DFT results

With HSE06, we obtain for a missing C atom near the SiO2/4H-SiC(1-100) interface (0.2 Å into the 4H-SiC from interface 2, at a site bonded to 1 O + 3 Si) (remark: one site in one model; one charge is only metastable; the defect moves or rebonds away from this site; includes a wider rearrangement of the stack; this method missed its lab check; includes rebonding) a vertical -1-to-0 level measured from the valence band maximum of 4H-SiC of 2.74 eV, a Franck-Condon shift in the final state of the -1 → 0 charge transition of 1.32 eV and a ΔQ = (Σ m_i ΔR_i²)^½ between charge states 0 and -1 of 5.6 amu^½ Å.